HSE06 gives an Al atom (bonded to 4 O at 1.76 to 2.02 Å and 1 S at 2.26 Å; bonded to the added S; 0.1 Å into the amorphous InGa3Zn2O8 from the interface) at an O vacancy with added S (charge 0; 0.6 Å into the amorphous Al2O3 from the interface) in a stack of amorphous InGa3Zn2O8 capped with amorphous Al2O3 (remark: one small model of the interface; includes a wider rearrangement of the stack) an IAO partial charge on Al in the ground state of 1.14 e. G0W0@ωB97X-D3(BJ)//ωB97X-D3(BJ) predicts that gaseous AlH(nBu) (name: butylhydridoaluminium) (remark: not checked against measurements) has a binding energy of occupied level 13, counted from the highest, with levels of like energy grouped of 19.0 eV, a binding energy of occupied level 14, counted from the highest, with levels of like energy grouped of 21.0 eV, a binding energy of occupied level 15, counted from the highest, with levels of like energy grouped of 23.2 eV and a binding energy of occupied level 16, counted from the highest, with levels of like energy grouped of 25.4 eV. HSE06 ΔSCF on r²SCAN geometries predicts that the nearest metal to an H on metal at interstitial H (charge -1) in amorphous InGaZnO4 of low density (5.53 g/cm³) (remark: not checked against measurements; a learned potential made the glass; without the cell's charged background, about 0.2 eV higher per unit of positive charge; most sites include a lasting rearrangement of the glass; most sites probably have a lower form) has a mean Ga 2p core-level binding-energy shift over 8 Ga sites (relative to the Ga mean in the defect-free film) of -0.18 eV, a Ga 2p CLS (min. of 8 Ga sites, site BE minus average Ga BE in the defect-free film) of -0.47 eV, a shift in Ga 2p core-electron binding energy (ΔCEBE) from the Ga average of the film without defects, maximum of 8 gallium sites of 0.16 eV and an average Ga 2p BE shift for the 4 sites with 3 O and 1 H nearest neighbors (vs. the Ga mean in the defect-free film) of -0.11 eV. r²SCAN+rVV10 predicts that polar orthorhombic (Pca21) HfO2 with Sr on 3.12% of the cation sites and compensating vacancies on 1.56% of the O sites ((001) film at +2% biaxial strain, one quasi-random Hf31SrO63 cell, lowest unconstrained path found for polarization reversal in 32 formula units) (remark: not checked against measurements; the path passes a structure below both polar states; its saddle is one of uniform reversal) has a switching barrier Eb of 19.7 meV per formula unit.